First-principles data

## orthorhombic MoPtNi<sub>2</sub> [Pnma], Pt-site Au, 1 in 8
hybrid DFT (HSE06) results
density of states within about 0.4 eV of the Fermi energy: 0.511 states/eV per atom

## trigonal SrFe<sub>2</sub>O<sub>6</sub> [P-31m]
DFT-PBEsol results
remark: doubtful: the gap is so narrow that the bands may be crossed or inverted
computed E<sub>g</sub>: 0.07 eV

## MgNi2Ga [P4/mmm], (110) surface, 4.1 Å film
DFT (LDA) results
remark: doubtful
density of states within about 0.2 eV of the Fermi energy: 0.815 states/eV per atom

## monoclinic TlNbOF<sub>4</sub> [C2]
HLE16 results
remark: doubtful
hole effective mass (harmonic mean over directions): 2.082 mₑ

## NaTmS2O8 [P21/m]
HISS results
maximum local spin moment: 1.978 μB

## L10 TaIr, neutral H at an interstitial site, 32-atom cell, Ta-rich
mBEEF results
remark: doubtful: it includes the strain energy of another functional's geometry
formation energy: 0.24 eV

## tetragonal Cs<sub>2</sub>AgPbBr<sub>5</sub>Cl [I4mm]
hybrid DFT (HSE06) results
computed E<sub>g</sub>: 0.00 eV

## tetragonal PtAu<sub>2</sub>Cu<sub>4</sub> [I4/mmm]
r2SCAN+SOC results
density of states within about 0.4 eV of the Fermi energy: 0.323 states/eV per atom

## tetragonal Zr<sub>3</sub>Pt<sub>4</sub>Sb<sub>4</sub> [I-42m], neutral vacancy on the Pt sublattice, 33-atom cell
DFT (r2SCAN) results
computed maximum bandgap in the neighbourhood of the Fermi energy: 0.832 eV
computed gap between the highest occupied and lowest unoccupied levels: 0.832 eV

## monoclinic TaNbVO<sub>6</sub> [Cm]
Hartree-Fock results
maximum local spin moment: 2.780 μB

## monoclinic AsSeCl [P2<sub>1</sub>/m]
HSE06+D3 results
computed lowest direct band-gap energy E<sub>dir</sub>: 1.572 eV

## rhombohedral TiTaCo<sub>3</sub>Cu [R3m], Ti-site Hf, 1 in 4
DFT-PBEsol results
ΔE<sub>sub</sub>: -0.15 eV

## Y5CuGa4 [P4/mmm], (101) surface, 6.8 Å film
hybrid DFT (HSE06) results
remark: doubtful: it includes the strain energy of another functional's geometry
E<sub>surf</sub>: 1.29 J m-2

## Ni8In2Bi [P4/mmm], Au substituting for Ni (site 2 of 3), 1 in 32
hybrid DFT (HSE06) results
density of states within about 0.4 eV of the Fermi energy: 0.513 states/eV per atom

## tetragonal TaNb<sub>4</sub>Cu<sub>4</sub>Si<sub>4</sub> [I4/m], Cu-site Ag, 1 in 8
r2SCAN-L results
density of states within about 0.4 eV of the Fermi energy: 0.332 states/eV per atom

## uraninite (uranium dioxide), neutral Cu at an interstitial site, 24-atom cell
DFT-PBEsol results
remark: doubtful
density of states within about 0.4 eV of the Fermi energy: 1.444 states/eV per atom
spin polarisation in the vicinity of the Fermi level: 87.36 %

## orthorhombic Zr<sub>2</sub>Zn<sub>3</sub>Ga<sub>3</sub> [Pmmm], Ga-site Ge (next to 2 Ga, 6 Zn and 4 Zr), 1 in 12
hybrid DFT (HSE06) results
density of states within about 0.4 eV of the Fermi energy: 0.223 states/eV per atom

## monoclinic HfZr<sub>2</sub>S<sub>2</sub>Te<sub>4</sub> [Cm]
optPBE-vdW results
density of states within about 0.4 eV of the Fermi energy: 0.285 states/eV per atom

## orthorhombic Ag<sub>2</sub>Au<sub>6</sub>Al [Immm]
DFT-PBEsol results
remark: doubtful: the cell and its end members may not have kept one structure
energy of mixing ΔE<sub>mix</sub> (reference states: Ag<sub>8</sub>Al and Au<sub>8</sub>Al, both in space group I4/mmm): -36.60 meV per atom

## monoclinic PbCdSn<sub>2</sub>S<sub>4</sub> [C2/m]
MS-PBEl results
volume per atom: 24.8 Å³/atom

## (311)-oriented L12 Pd<sub>3</sub>Sn surface, 6.0 Å film
hybrid DFT (HSE06) results
computed E<sub>g</sub>: 0.00 eV

## monoclinic Hf<sub>2</sub>TiCu<sub>4</sub>Si<sub>4</sub> [C2/m], neutral vacancy on the Si sublattice (next to 6 Cu, 2 Hf and 1 Ti), 33-atom cell, from the pure elements
MACE-MPA-0 (machine-learned potential) results
formation energy: 1.55 eV

## monoclinic BaPdMnGa [Cm]
DFT-PBEsol results
volume per atom: 23.5 Å³/atom

## orthorhombic Rb<sub>2</sub>Hg<sub>4</sub>ScAlTe<sub>8</sub> [P222]
DFT-PBEsol results
hole effective mass (harmonic mean over directions): 0.893 mₑ
energy of mixing ΔE<sub>mix</sub> (reference states: RbHg<sub>2</sub>ScTe<sub>4</sub> and RbHg<sub>2</sub>AlTe<sub>4</sub>, both in space group I222): 1.938 meV per atom